First-principles data

rev-vdW-DF2 run on Al1 S2 (space group P-1) finished: Hill shear modulus = 14.09 GPa, Hill-averaged Young's modulus = 35.13 GPa, isotropic Poisson ratio (VRH) = 0.247
r²SCAN run on Pt3 V2 (space group Immm), biaxial ε∥ = -3%, (100) plane finished: density of states N(E) averaged over approximately EF ± 0.2 eV = 0.814 states/eV per atom, total energy per atom referenced to zero strain = 47.14 meV atom⁻¹, average in-plane normal stress (+ tensile, − compressive) = -17.72 GPa
BLYP run on Ga2 In1 Pt2 Sc1 (space group P-3m1) finished: density of states N(E) averaged over approximately EF ± 0.2 eV = 0.467 states/eV per atom
WC run on C3 Si5 (space group P-4m2), at the lattice parameters of Ge5C3 finished: computed bandgap = 0.00 eV